Computed values

monoclinic ZrO2 [#14], As dopant on a Zr site, charge -1 by GGA-PBEsol -> d(As–O) for the 7th nearest O atom 2.65 angstrom, bond-stretching force constant k between As and its 7th closest O atom -1.0 eV/Å²
MgO (magnesium oxide) [#225], interstitial As atom, charge +3 by HSE -> As–O interatomic distance (3 closest O neighbours) 1.78 angstrom, force constant k of the As–O stretch (3 nearest O atoms) 18.9 eV/Å², nearest-neighbor As–Mg distance 2.21 angstrom, bond-stretching force constant k between As and its nearest Mg neighbor 17.6 eV/Å²
β-Ga2O3 [#12], As dopant on a Ga site, octahedral Ga site, neutral by HSE -> As–O interatomic distance (2 closest O neighbours) 1.90 angstrom, force constant k of the As–O stretch (2 nearest O atoms) 6.9 eV/Å², distance between As and its 3rd closest O neighbor 1.98 angstrom, As–O bond-stretching force constant k (3rd closest O atom) 2.7 eV/Å², d(As–O) for the 4th nearest O atom 2.25 angstrom, bond-stretching force constant k between As and its 4th closest O atom -0.6 eV/Å²